compound; space group; case; functional; remark; theoretical band-gap energy [eV]; lab value
lithium barium chromium oxide Li2BaCrO4; I-42m; spins up-up-down-down; LDA; -; 0.73; -
lithium lead iodide Li2PbI4; Imma; -; HSE06; -; 1.79; -
molybdenum zirconium tungsten carbide MoZrW2C4; P2/m; -; r2SCAN; -; 0.00; -
chromium tantalum molybdenum carbide Cr2TaMoC4; Pmm2; -1.5% uniaxial strain along [010]; r2SCAN; -; 0.00; -
wurtzite indium antimonide; -; -; HSE06; doubtful: the gap is so narrow that the bands may be crossed or inverted; 0.09; InSb (zincblende, F-43m): band gap = 0.17 eV (300 K)
magnesium gallate; Pnma; -; r2SCAN; -; 3.80; -
calcium cadmium molybdenum oxide CaCdMo2O8; I-4; on the lattice of SrCaMo2O8; PBEsol; -; 2.50; -
manganese zinc gallium oxide MnZnGa4O8; F-43m; -2% biaxial strain in the (111) plane; HSE06; -; 2.85; -
C12H12N2Te2; P-1; at 1.5 GPa; HSE06+D3; -; 2.07; -
Li2MgNa2Te4Zn; Cm; +1.2% uniaxial strain along [010]; HSE06; -; 1.99; -
Ca6Tl2O; Fm-3m; -; HISS; -; 0.00; -
niobium tin oxide Nb3SnO6; P6_322; -; LDA; -; 0.00; -
Pt2Al3 intermetallic; P6_3/mmc; at 6 GPa; PBEsol; -; 0.00; -
NbTa4Mo; C2/m; on the lattice of NbW4Mo; r2SCAN; -; 0.00; -
Mg2CdHgTe4; I-4; +3% biaxial strain in the (001) plane, other dimensions held; GLLB-SC; -; 1.90; -
C3BrN; P21/m; at 4 GPa; DD-r²SCANH; -; 4.98; -
ruthenium aluminum silicide Ru3Al2Si; Cmmm; +4.5% biaxial strain in the (100) plane; HSE06; -; 0.00; -
MnCo intermetallic; P4/mmm; -; PBEsol; not the ground state; 0.00; -
Rh2NiCuAl4; Amm2; at 10 GPa; HSE06; -; 0.00; -
Y4AuHg intermetallic; P4/mmm; on the lattice of Y4AuZn; WC; -; 0.00; -
BaBi; P-6m2; -; LDA; -; 0.00; -
sodium beryllium zinc phosphide NaBe2Zn2P3; R3m; R3m order with 67% unlike pairs; PBEsol; -; 0.24; -
calcium tungsten manganese phosphide CaWMnP2; I-4m2; -2% uniaxial strain along [100]; PBEsol+DMFT; -; 0.00; -
BrCuH3N; P2_1; -; PBEsol+D3(BJ); -; 1.30; -